Simulation summary

A Cl atom (in ClFH; bonded to H and F) of reacted ClF3 (split into ClF (on H) and 2 × F (on Ge)) on (2×1)-reconstructed Ge(100) surface with each dimer atom capped by one H (coverage 0.78 per nm²) was studied in r²SCAN ΔSCF on r²SCAN+rVV10 geometries (remark: not checked against measurements; other products may be lower), where its initial-state part of the Cl 2p3/2 shift (relative to Cl bonded to 3 F in gaseous ClF3) equals -5.52 eV.